Calculated properties

With r2SCAN+SOC, we obtain for hole transport in C₂N₇O₆Rb (P-1, triclinic) (remark: The holes are so heavy that they may hop rather than move in bands, which the calculation assumes) a S (900 K, doping 1e+18 cm⁻³) of 776 uV/K, a S (900 K, doping 1e+19 cm⁻³) of 578 uV/K, a S (900 K, doping 1e+20 cm⁻³) of 379 uV/K and a S (900 K, doping 1e+21 cm⁻³) of 176 uV/K.
Calculations on hole transport in CaF₆Sn (R-3, rhombohedral) with r2SCAN+SOC (remark: The holes are so heavy that they may hop rather than move in bands, which the calculation assumes) yield a S (900 K, doping 1e+18 cm⁻³) of 951 uV/K, a S (900 K, doping 1e+19 cm⁻³) of 753 uV/K, a S (900 K, doping 1e+20 cm⁻³) of 555 uV/K and a S (900 K, doping 1e+21 cm⁻³) of 356 uV/K.
Calculations on electrons in AgCu2TaSe4 (P-42m) with r2SCAN+SOC yield a S (900 K, doping 1e+18 cm⁻³) of -725 uV/K, a S (900 K, doping 1e+19 cm⁻³) of -527 uV/K, a S (900 K, doping 1e+20 cm⁻³) of -332 uV/K and a S (900 K, doping 1e+21 cm⁻³) of -148 uV/K.
Calculations on holes in GeSi7O16 (P3121) with r2SCAN+SOC (remark: The holes are so heavy that they may hop rather than move in bands, which the calculation assumes) yield a S (900 K, doping 1e+18 cm⁻³) of 888 uV/K, a S (900 K, doping 1e+19 cm⁻³) of 690 uV/K, a S (900 K, doping 1e+20 cm⁻³) of 492 uV/K and a S (900 K, doping 1e+21 cm⁻³) of 295 uV/K.
With HSE06+SOC, we obtain for electron transport in HgSnTe₄Tl₂ (I-42m, tetragonal) a S (900 K, doping 1e+18 cm⁻³) of -206 uV/K, a S (900 K, doping 1e+19 cm⁻³) of -300 uV/K, a S (900 K, doping 1e+20 cm⁻³) of -183 uV/K and a S (900 K, doping 1e+21 cm⁻³) of -81 uV/K.
Calculations on electrons in HfTe5 (Cmcm) with r2SCAN+SOC (remark: The undoped crystal's own electrons and holes change the coefficient by 10 μV/K or more up to 10¹⁹ per cm³ at 300 K, up to 10²⁰ at 600 K and up to 10²⁰ at 900 K, and the second set's often at heavier doping and lower temperature too. Those values hang on the gap, and on giving electrons and holes the same relaxation time. r2SCAN can close a real gap. HSE06 gives these bands a gap of 0.06 eV) yield a S (900 K, doping 1e+18 cm⁻³) of -61 uV/K, a S (900 K, doping 1e+19 cm⁻³) of -71 uV/K, a S (900 K, doping 1e+20 cm⁻³) of -150 uV/K and a S (900 K, doping 1e+21 cm⁻³) of -120 uV/K.
With r2SCAN+SOC, we obtain for electron transport in Mo₂S₆W (P3m1, trigonal) (remark: The undoped crystal's own electrons and holes change the coefficient by 10 μV/K or more up to 10¹⁸ per cm³ at 900 K, and the second set's often at heavier doping and lower temperature too. Those values hang on the gap, and on giving electrons and holes the same relaxation time. r2SCAN usually makes a gap too narrow. HSE06 gives these bands a gap of 1.45 eV) a S (900 K, doping 1e+18 cm⁻³) of -656 uV/K, a S (900 K, doping 1e+19 cm⁻³) of -550 uV/K, a S (900 K, doping 1e+20 cm⁻³) of -354 uV/K and a S (900 K, doping 1e+21 cm⁻³) of -165 uV/K.
Calculations on hole transport in KNdO₃Pd (C2/m, monoclinic) with r2SCAN+SOC (remark: The undoped crystal's own electrons and holes change the coefficient by 10 μV/K or more up to 10¹⁸ per cm³ at 600 K and up to 10²⁰ at 900 K, and the second set's often at heavier doping and lower temperature too. Those values, of which some even have their sign reversed, hang on the gap, and on giving electrons and holes the same relaxation time. r2SCAN usually makes a gap too narrow. In the DFT code and without spin-orbit coupling, HSE06 gives these bands a gap of 2.35 eV) yield a S (900 K, doping 1e+18 cm⁻³) of -360 uV/K, a S (900 K, doping 1e+19 cm⁻³) of 77 uV/K, a S (900 K, doping 1e+20 cm⁻³) of 414 uV/K and a S (900 K, doping 1e+21 cm⁻³) of 224 uV/K.